crystal, space group, theory, calculated band gap [eV]
ordered Cr2Ta1.875Nb0.125O11, "R3m, no. 160", hybrid DFT (HSE06), 3.15
Ag2MgSnSeS3, Cm, hybrid DFT (HSE06), 1.44
TiZnN2, "R-3m, no. 166", hybrid DFT (HSE06), 1.53
ReZr8Hf7O32, "I-42m, no. 121", hybrid DFT (HSE06), 1.94
VLaN3, "P1, no. 1", DFT (r2SCAN), 0.88
Y3VCo8, R3m, DFT (r2SCAN), 0.00
MnV2O4, I41/amd, DFT (r2SCAN), 0.52
Zn2CdS3, "C2221, no. 20", DD-r²SCANH with spin-orbit coupling, 3.33